First-principles data

transition-state theory on HSE06-D3(BJ)//r²SCAN+rVV10 predicts that the reaction O-Hf(NEtMe)3* + H2O2 → O-Hf(NEtMe)2(OOH)* + HNEtMe (co-reactant's ligand exchange; following O-H* + Hf(NEtMe)4 → O-Hf(NEtMe)3* + HNEtMe; the grafted Hf is bonded to one O and one OH of the surface) on α-cristobalite SiO<sub>2</sub>(101) with 4.9 Q3 silanols (single Si-OH) per nm² (1.63 nm² cell) (remark: r2SCAN+rVV10 missed its lab check on barriers; a barrierless path may exist) has a log10 of the surface reaction rate constant in s⁻¹, starting from the adsorbed state, at 100 °C of 10.2, a log10 of the surface reaction rate constant in s⁻¹, starting from the adsorbed state, at 200 °C of 10.6, a log10 of the surface reaction rate constant in s⁻¹, starting from the adsorbed state, at 300 °C of 10.9 and a log10 of the surface reaction rate constant in s⁻¹, starting from the adsorbed state, at 400 °C of 11.0.

transition-state theory on HSE06-D3(BJ)//r²SCAN+rVV10 predicts that the reaction H* + H* → H2(g) (recombinative desorption) at the two atoms of one dimer (Si-H and Si-H) on Si-terminated Ge(001)-(2×1), clean apart from the reaction site, with Si as the top atomic layer (2.56 nm² cell) (remark: r2SCAN+rVV10 missed its lab check on barriers) has a log10 of the rate constant in s⁻¹ at 300 °C of -7.3, a log10 of the rate constant in s⁻¹ at 400 °C of -4.2 and a log10 of the rate constant in s⁻¹ at 500 °C of -1.9.

transition-state theory on rev-vdW-DF2//r²SCAN+rVV10 gives the reaction SiH2* → SiH* + H* (decomposition of an adsorbed fragment; the group's H moves to a surface Si atom that is bonded to its site) bridging neighbouring atoms of two dimers in one row (Si and Si) on otherwise clean Si(001)-2×1 with in-plane strain ε∥ = +3.0% (2.51 nm² cell) (remark: r2SCAN+rVV10 missed its lab check on barriers; a bare dimer is flat rather than buckled in some state; a state with two lone dangling bonds may have a lower, spin-polarized form; its electronic state is in doubt; on this stretched face a flat dimer may be lower; the reference surface isn't in its lowest form) a decadic logarithm of the kinetic constant in 1/s from the starting configuration of the reaction path at 400 °C of 9.1, a decadic logarithm of the kinetic constant in 1/s from the starting configuration of the reaction path at 600 °C of 10.0, a decadic logarithm of the kinetic constant in 1/s from the starting configuration of the reaction path at 800 °C of 10.7 and a decadic logarithm of the kinetic constant in 1/s from the starting configuration of the reaction path at 1000 °C of 11.1.

transition-state theory on ωB97M-V//r²SCAN+rVV10 gives the reaction O-H* + AlH3(NEtMe2) → O-AlH2(NEtMe2)* + H2 (first ligand exchange) on hydroxylated α-Al2O3(0001), with 15.3 bridging OH per nm² (1.37 nm² cell) (remark: r2SCAN+rVV10 missed its lab check on barriers) a log10 of the surface reaction rate constant in s⁻¹, starting from the adsorbed state, at 100 °C of 2.6, a log10 of the surface reaction rate constant in s⁻¹, starting from the adsorbed state, at 200 °C of 4.7, a log10 of the surface reaction rate constant in s⁻¹, starting from the adsorbed state, at 300 °C of 6.1 and a log10 of the surface reaction rate constant in s⁻¹, starting from the adsorbed state, at 400 °C of 7.1.